compound; space group; case; theory; average electron effective mass [m₀]
TiSiO4; P63mc, hexagonal; -; PBE; 2.86
tetragonal ZrOS; -; (001) in-plane biaxial strain of +1.5%; PBE; 0.45